Y₈AuTe₄Se₃ (R3̄m); r2SCAN+rVV10; unscreened Drude ħω_p: 2.73 eV; lowest unscreened intraband plasma energy over electric-field directions: 2.35 eV; lowest plasmon energy ħω_pl: 15.77 eV; absorptance averaged over the solar spectrum in the opaque limit: 56 %; luminous transmittance of a 10 nm thick film: 56 %; width of the energy range where the principal components of Re ε differ in sign: 0.00 eV
Ba₃Ag₄Al₂ (C2/m); r²SCAN; unscreened Drude ħω_p: 2.64 eV; lowest unscreened intraband plasma energy over electric-field directions: 2.01 eV; lowest plasmon energy ħω_pl: 7.95 eV; plasmonic quality factor −ε1/ε2 at 633 nm: 0.43; absorptance averaged over the solar spectrum in the opaque limit: 41 %; luminous transmittance of a 10 nm thick film: 39 %
Pt₂Au (P3̄m1); r²SCAN; unscreened Drude ħω_p: 7.08 eV; lowest unscreened intraband plasma energy over electric-field directions: 6.32 eV; plasmonic quality factor −ε1/ε2 at 633 nm: 0.87; absorptance averaged over the solar spectrum in the opaque limit: 25 %; luminous transmittance of a 10 nm thick film: 22 %; width of the energy range where the principal components of Re ε differ in sign: 0.00 eV
Ca₄AuGa (C2/c); r²SCAN; unscreened Drude ħω_p: 2.95 eV; lowest unscreened intraband plasma energy over electric-field directions: 2.31 eV; lowest plasmon energy ħω_pl: 3.99 eV; width of the transparent window on the high-energy side of the plasmon: 0.00 eV; plasmonic quality factor −ε1/ε2 at 633 nm: 1.1; absorptance averaged over the solar spectrum in the opaque limit: 33 %
Mn₂Ni₃P (R3̄m); r²SCAN; unscreened Drude ħω_p: 3.31 eV; lowest unscreened intraband plasma energy over electric-field directions: 2.75 eV; lowest plasmon energy ħω_pl: 19.53 eV; absorptance averaged over the solar spectrum in the opaque limit: 41 %; luminous transmittance of a 10 nm thick film: 19 %; width of the energy range where the principal components of Re ε differ in sign: 0.00 eV
Y₄CuZn₃ (P4/mmm); r²SCAN; unscreened Drude ħω_p: 3.84 eV; lowest unscreened intraband plasma energy over electric-field directions: 3.52 eV; lowest plasmon energy ħω_pl: 12.44 eV; absorptance averaged over the solar spectrum in the opaque limit: 47 %; luminous transmittance of a 10 nm thick film: 31 %; width of the energy range where the principal components of Re ε differ in sign: 0.00 eV
tantalum diantimonide (I4/mcm); r²SCAN; unscreened Drude ħω_p: 4.28 eV; lowest unscreened intraband plasma energy over electric-field directions: 3.92 eV; lowest plasmon energy ħω_pl: 18.49 eV; absorptance averaged over the solar spectrum in the opaque limit: 46 %; luminous transmittance of a 10 nm thick film: 18 %; width of the energy range where the principal components of Re ε differ in sign: 0.00 eV
Sr₃Mg₂Sn₄ (C2/m); r²SCAN; unscreened Drude ħω_p: 2.26 eV; lowest unscreened intraband plasma energy over electric-field directions: 1.56 eV; lowest plasmon energy ħω_pl: 11.54 eV; absorptance averaged over the solar spectrum in the opaque limit: 53 %; luminous transmittance of a 10 nm thick film: 21 %; width of the energy range where the principal components of Re ε differ in sign: 0.00 eV